ordered Ga1.5Al1.5N2As [#156], neutral vacancy on the nitrogen sublattice (V_N) (site 4 of 4), 36-atom supercell, referenced to the pure elements | PET-OMat-S (machine-learned potential) | formation energy 2.65 eV
Yb3Pd4 [#148], neutral interstitial helium atom (He_i), 28-atom supercell, Pd-rich conditions | PBEsol (remark: doubtful) | formation energy 1.99 eV
Y3IrRhPtZn3 [#143], neutral vacancy on the yttrium sublattice (V_Y), 27-atom supercell, referenced to the pure elements | PBEsol | formation energy 3.90 eV
K2PdSe2 [#71], neutral selenium antisite on the palladium site (Se_Pd), 35-atom supercell, referenced to the pure elements | PBEsol (remark: doubtful: it relaxed to a cell whose proportions differ from the given one's by over 8%) | formation energy 0.54 eV
InGa6Sb7 [#1], neutral vacancy on the antimony sublattice (V_Sb) (site 3 of 7), 28-atom supercell, referenced to the pure elements | vdW-DF3-opt1 (remark: doubtful: it includes the strain energy of another functional's geometry) | formation energy 2.63 eV
Ga7P6Sb [#160], neutral vacancy on the gallium sublattice (V_Ga) (site 6 of 7), 42-atom supercell, referenced to the pure elements | LDA (remark: doubtful: it includes the strain energy of another functional's geometry) | formation energy 3.95 eV
Ni3Bi2Se2 [I213], neutral Se vacancy, 28-atom cell, from the pure elements | PBEsol | formation energy 2.01 eV
NaBa3Nb2O9 [#164], neutral vacancy on the oxygen sublattice (V_O) (next to 2 Nb), 30-atom supercell, referenced to the pure elements | HSE06 (remark: doubtful: it includes the strain energy of another functional's geometry) | formation energy -1.99 eV
Ca3Ni6Cu2Al [#12], neutral vacancy on the copper sublattice (V_Cu), 36-atom supercell, referenced to the pure elements | BEEF-vdW (remark: doubtful: it includes the strain energy of another functional's geometry) | formation energy 0.85 eV
YPt4GaAl2 [#166], neutral aluminum antisite on the gallium site (Al_Ga), 32-atom supercell, referenced to the pure elements | HSE06 (remark: doubtful: it includes the strain energy of another functional's geometry) | formation energy -0.97 eV
Y3RhPd2In2Sn [#8], neutral rhodium antisite on the palladium site (Rh_Pd), 27-atom supercell, referenced to the pure elements | HSE06 (remark: doubtful: it includes the strain energy of another functional's geometry) | formation energy 0.16 eV
SnPt3SSe7 [#156], neutral interstitial oxygen atom (O_i), 48-atom supercell, referenced to the pure elements | HSE06+D3(BJ) (remark: doubtful: it includes the strain energy of another functional's geometry) | formation energy -0.42 eV